DFT results

When NaTl$_2$PbBr$_5$ (Cmc2$_1$) is calculated with r2SCAN+rVV10, the formation energy per atom is -1.15 eV/atom.
When RbTl$_2$AlF$_6$ (R$\bar{3}$m) is calculated with DFT-r2SCAN, the formation energy per atom is -2.96 eV/atom.
We ran DFT-r2SCAN on SrPdAl9 (P63/mmc) and found that its formation energy per atom is -0.29 eV/atom.
We ran r2SCAN+U on trigonal Mn2O6Y (P-31m) and found that its formation energy per atom is -2.31 eV/atom.
We ran DFT-r2SCAN on LaNi12 (I4/mmm) and found that its formation energy per atom is -0.05 eV/atom.
We ran DFT-r2SCAN on MgGa2 (P63/mmc) and found that its formation energy per atom is -0.15 eV/atom. When MgGa2 (phase not stated) is measured, the formation enthalpy is -27.72 kJ/mol (derived from measured fusion and liquid mixing enthalpies, fusion and mixing calorimetry).
We ran DFT-r2SCAN on Pb5Bi17O23(PO4)5 (Cm) and found that its formation energy per atom is -1.65 eV/atom.
We ran DFT-r2SCAN on YSc$_2$P$_3$ (Immm) and found that its formation energy per atom is -1.72 eV/atom.
When Rh$_3$Pt$_4$Zn$_2$ (C2/m) is calculated with DFT-r2SCAN, the formation energy per atom is -0.26 eV/atom.
We ran DFT-r2SCAN on NiRu$_2$Ga$_3$ (Cmmm) and found that its formation energy per atom is -0.41 eV/atom.
When InPO$_4$·H$_2$O (P$\bar{1}$) is calculated with DFT-r2SCAN, the formation energy per atom is -1.86 eV/atom.
When Ca$_2$Pd$_6$As$_3$ (P$\bar{6}$2m) is calculated with DFT-r2SCAN, the formation energy per atom is -0.77 eV/atom.
When fluorcaphite (SrCa$_4$(PO$_4$)$_3$F) is calculated with DFT-r2SCAN, the formation energy per atom is -3.25 eV/atom.
When LaMg$_4$Zn$_8$ (I4/mmm) is calculated with DFT-r2SCAN, the formation energy per atom is -0.23 eV/atom.
When elpasolite Cs$_2$NaAmCl$_6$ is calculated with r2SCAN+rVV10, the formation energy per atom is -2.38 eV/atom. In the lab, Cs2NaAmCl6 (Fm-3m) shows a formation enthalpy of -2315.8 kJ/mol (single crystal, 298.15 K).
We ran r2SCAN+rVV10 on C$_{13}$H$_{16}$N$_2$O$_4$ (P2$_1$) and found that its formation energy per atom is -0.26 eV/atom.
When KRhBeH6 (P312) is calculated with DFT-r2SCAN, the formation energy per atom is -0.24 eV/atom.
When SrMn$_2$PN$_2$ (P2$_1$) is calculated with DFT-r2SCAN, the formation energy per atom is -0.64 eV/atom.
We ran DFT-r2SCAN on CeRuSnH$_2$ (P6$_3$/mmc) and found that its formation energy per atom is -0.53 eV/atom.
We ran DFT-r2SCAN on SrMg$_3$Ag$_2$ (P6/mmm) and found that its formation energy per atom is -0.21 eV/atom.
We ran r2SCAN+rVV10 on C$_{16}$H$_{30}$Al$_2$N$_2$O$_2$ (P$\bar{1}$) and found that its formation energy per atom is -0.26 eV/atom.
We ran r2SCAN+rVV10 on FrRb2H3 (P-3m1) and found that its formation energy per atom is -0.26 eV/atom.
When TlCuGaF$_6$ (C2) is calculated with DFT-r2SCAN, the formation energy per atom is -2.34 eV/atom.
We ran DFT-r2SCAN on La$_2$RhCu (P2$_1$/m) and found that its formation energy per atom is -0.49 eV/atom.